NaLi3GeO4 in I41/a / r²SCAN shifted to the HSE06 gap / refractive index n (λ → ∞) 1.62 / high-frequency dielectric constant 2.64 / refractive index at 589 nm 1.64 / long-wavelength birefringence 0.005 / 589 nm birefringence 0.005 / V-number 50
SiO2 in P2/c / r²SCAN shifted to the HSE06 gap / refractive index n (λ → ∞) 1.37 / high-frequency dielectric constant 1.88 / refractive index at 589 nm 1.38 / long-wavelength birefringence 0.002 / 589 nm birefringence 0.002 / V-number 86; vs observed: SiO2 (quartz): refractive index 1.544 (at 589 nm, uniaxial crystal); SiO2 (quartz, P3121): size of the birefringence 0.00891 (single crystal, at 750 nm); SiO2 (α-quartz, P3121): electronic permittivity 2.4